Neutral Mo_Ta (next to 5 Mo and 9 Ta) in tetragonal TaMo intermetallic (P4/nmm, No. 129) (supercell of 32 atoms, under tantalum-rich conditions) was studied in DFT (r2SCAN), where its formation energy equals 0.31 eV.

Within hybrid DFT (HSE06), a neutral Hf interstitial in Hf4ZrC5 (I4/mmm) (50-atom cell, from the pure elements) (remark: doubtful: it includes the strain energy of another functional's geometry) is found to have a formation energy of 9.99 eV.

Neutral Zn_Te in orthorhombic ordered ZnSe0.75Te0.25 (Amm2, No. 38) (32-atom host supercell, chemical potentials taken from the elemental phases) was studied in SevenNet-l3i5 (machine-learned potential), where its formation energy equals 2.40 eV.

Neutral Ni_Co (next to 2 Co, 4 Fe, 4 Ni and 2 Pt) in orthorhombic Fe2Co2PtNi3 intermetallic (Pmm2, No. 25) (32-atom host supercell, chemical potentials taken from the elemental phases) was studied in DFT (r2SCAN), where its formation energy equals -0.05 eV.

Within r²SCAN+D3(BJ), neutral V_Si (site 2 of 4) in orthorhombic tungsten titanium silicide (W3Ti5Si8) (Pmm2, No. 25) (32-atom host supercell, chemical potentials taken from the elemental phases) is found to have a formation energy of 2.58 eV.

Neutral V_B (site 4 of 5) in monoclinic As2B5N2P (Cm, No. 8) (30-atom host supercell, chemical potentials taken from the elemental phases) was studied in DFT (r2SCAN) (remark: doubtful: a reported test of magnetic order or of stability may not show what is said of it), where its formation energy equals 0.45 eV.

Within DFT-PBEsol, a neutral Co-on-Nb antisite in NbMoCo4 (R-3m) (36-atom cell, from the pure elements) is found to have a formation energy of 1.13 eV.

Neutral V_Mo (site 3 of 4) in monoclinic ordered MoS0.25Se0.5Te1.25 (Cm, No. 8) (24-atom host supercell, chemical potentials taken from the elemental phases) was studied in hybrid DFT (HSE06) (remark: doubtful: it includes the strain energy of another functional's geometry), where its formation energy equals 3.97 eV.

Neutral H_i in tetragonal strontium nickel gold nitride (Sr2NiAuN) (P4/mmm, No. 123) (30-atom host supercell, chemical potentials taken from the elemental phases) was studied in DFT-PBEsol, where its formation energy equals -0.05 eV.

Within optPBE-vdW, neutral V_Ga (4-fold site) in tetragonal ScPt2Ga7 intermetallic (I4/mmm, No. 139) (30-atom host supercell, chemical potentials taken from the elemental phases) (remark: doubtful: it includes the strain energy of another functional's geometry) is found to have a formation energy of 0.78 eV.

Within PET-OMAD-S+D3(BJ) (machine-learned potential), neutral As_Ga in CuAu-ordered GaAs0.5Sb0.5 (P-4m2, No. 115) (32-atom host supercell, chemical potentials taken from the elemental phases) is found to have a formation energy of 1.49 eV.

Neutral V_Fe (site 4 of 4) in orthorhombic iron nickel boride (Fe5Ni3B4) (Amm2, No. 38) (36-atom host supercell, chemical potentials taken from the elemental phases) was studied in hybrid DFT (HSE06) (remark: doubtful: it includes the strain energy of another functional's geometry), where its formation energy equals 1.38 eV.

Neutral V_Sn (site 2 of 2) in β-LiSn (supercell of 24 atoms, under lithium-rich conditions) was studied in DFT-PBEsol, where its formation energy equals 0.13 eV.

Neutral V_Pd (next to 7 Ag, 1 Mg and 4 Pd) in monoclinic MgPd6Ag5 intermetallic (C2/m, No. 12) (36-atom host supercell, chemical potentials taken from the elemental phases) was studied in DFT (r2SCAN), where its formation energy equals 1.12 eV.

Neutral V_Mo in hexagonal titanium niobium molybdenum nitride (TiNbMo2N4) (P-6m2, No. 187) (32-atom host supercell, chemical potentials taken from the elemental phases) was studied in DFT-PBEsol, where its formation energy equals 2.49 eV.

Neutral V_Pd in tetragonal TiPt9Pd2 intermetallic (P4/mmm, No. 123) (24-atom host supercell, chemical potentials taken from the elemental phases) was studied in DFT (r2SCAN), where its formation energy equals 0.76 eV.

A neutral Sn vacancy (site 4 of 7) in SnGe (R3m) (42-atom cell, Sn-rich) was studied in SevenNet-0 (machine-learned potential), where its formation energy equals 0.26 eV.

Within r²SCAN+D3(BJ)-ATM, a neutral Cu interstitial in MgPt3O8 (R-3m) (48-atom cell, from the pure elements) is found to have a formation energy of -1.89 eV.

Within hybrid DFT (HSE06), a neutral Zr vacancy (7-fold site) in Zr5Pb3Te (P63/mcm) (36-atom cell, from the pure elements) (remark: doubtful: it includes the strain energy of another functional's geometry) is found to have a formation energy of 1.51 eV.

Within r²SCAN+D3(BJ), a neutral Ca interstitial in CaH2O2 (P-3m1) (45-atom cell, from the pure elements) is found to have a formation energy of 2.17 eV.

Within PET-OMat-S (machine-learned potential), neutral V_In (5-fold site) in orthorhombic AlAs3In5Sb3 (Amm2, No. 38) (24-atom host supercell, chemical potentials taken from the elemental phases) is found to have a formation energy of 0.36 eV.

Within hybrid DFT (HSE06), a neutral I vacancy in Ag2HgI4 (I-4) (35-atom cell, from the pure elements) (remark: doubtful: it includes the strain energy of another functional's geometry) is found to have a formation energy of 2.21 eV.

Neutral Hg_Ca in hexagonal CaHg2 intermetallic (P6/mmm, No. 191) (supercell of 36 atoms, under mercury-rich conditions) was studied in DFT (r2SCAN), where its formation energy equals 0.27 eV.

A neutral N interstitial in Ni6In2N (P4/mmm) (36-atom cell, from the pure elements) was studied in PET-MAD-S 1.6 (machine-learned potential), where its formation energy equals 2.31 eV.

Neutral Sb_Bi (site 1 of 2) in monoclinic BiGeSbTe4 (P2, No. 3) (28-atom host supercell, chemical potentials taken from the elemental phases) was studied in DFT-PBEsol, where its formation energy equals 0.17 eV.

Within DFT-PBEsol, neutral V_F in tetragonal YSeF (yttrium fluoroselenide) (P4/nmm, No. 129) (24-atom host supercell, chemical potentials taken from the elemental phases) is found to have a formation energy of 5.79 eV.

A neutral Y vacancy (site 1 of 2) in Y8Sn5Bi (I-4) (28-atom cell, from the pure elements) was studied in PET-OMAD-S (machine-learned potential), where its formation energy equals 2.59 eV.

Neutral V_P in rhombohedral GaP3Se4Y8 (R-3m, No. 166) (32-atom host supercell, chemical potentials taken from the elemental phases) was studied in PET-OMAD-S (machine-learned potential), where its formation energy equals 3.95 eV.

Neutral V_Sr in cubic barium strontium oxide (BaSr2O) (Fd-3m, No. 227) (32-atom host supercell, chemical potentials taken from the elemental phases) was studied in DFT (LDA) (remark: doubtful: it includes the strain energy of another functional's geometry), where its formation energy equals 1.10 eV.

Within DFT (r2SCAN), a neutral Y interstitial in YPd5Te (P4/mmm) (28-atom cell, from the pure elements) is found to have a formation energy of -0.71 eV.

Within PET-OMAD-S (machine-learned potential), a neutral Rh-on-Cu antisite (next to 8 Cu, 2 Pd and 2 Rh) in RhPdCu6 (P4/mmm) (32-atom cell, from the pure elements) is found to have a formation energy of 0.41 eV.

A neutral Au vacancy (11-fold site) in Ni2AuIn2 (P3m1) (30-atom cell, from the pure elements) was studied in DFT-PBEsol, where its formation energy equals 1.78 eV.